crystal & symmetry & functional & number of electrons in occupied 4p states per Rb atom & centroid of the occupied Rb 4p PDOS (E$_F$ = 0) [eV] & number of electrons in occupied 5d states per Hg atom & centroid of the occupied Hg 5d PDOS (E$_F$ = 0) [eV] & number of electrons in occupied 5d states per Pt atom & centroid of the occupied Pt 5d PDOS (E$_F$ = 0) [eV] \\
\hline
Br6 Hg1 Pt1 Rb2 & Fm$\bar{3}$m & r²SCAN+rVV10 & 6.0 & -11.29 & 9.9 & -6.90 & 8.5 & -3.86 \\